Calculated properties

Q: What does r2SCAN+rVV10 give for Li₃BiZn₂O₆ (C2/m)?
A: The shear modulus is 60 GPa and the Young's modulus is 152 GPa.

Task: estimate the r2SCAN+D4 result for ordered Ge₀.₅Si₀.₅Se₂ (P2₁).
Answer: shear modulus 8 GPa and Young's modulus 20 GPa

Q: What does r2SCAN give for HfTa₂N₄ (Cmcm)?
A: The magnetic moment is 0.0 μB/atom.

Q: What does r2SCAN give for Co₃IrPd₂ (Amm2)?
A: The formation energy is 0.1 eV/atom.

Task: estimate the r2SCAN result for Hf₂BN (101̄8) (P6₃/mmc).
Answer: surface energy 2.5 J/m2

Task: estimate the r2SCANh result for Sr₁₆Ca₇AlTaW₇O₄₈ (P1).
Answer: volume 14 Å³/atom

Task: estimate the r2SCAN+U result for CsKMnAs₂O₆ (P2₁).
Answer: theoretical least direct gap 3.41 eV

Task: estimate the r2SCAN+rVV10 result for K₃ScTe₃ (C2/m).
Answer: shear modulus 6 GPa and Young's modulus 17 GPa

Q: What does r2SCANh give for Lu₁₂AuTa₃O₂₆(O₂) (P2)?
A: The theoretical band gap with spin-orbit coupling is 2.03 eV, the density is 9.63 g/cm³ and the energy above competing phases is 104 meV/atom.

Q: What does r2SCAN give for Hf₅TiC₆ (P3̄m1)?
A: The formation energy is -1.0 eV/atom.

Q: What does r2SCAN give for HfCo₂Ni₆Pt₁₉Ag₆Au₂ (P3̄m1) (remark: the magnetic order is undecided)?
A: The magnetic moment is 0.0 μB/atom.

Q: What does r2SCAN give for ordered Cs₀.₅Na₀.₅ScIr₅Ge₂ (P4/mmm)?
A: The magnetic moment is 0.0 μB/atom.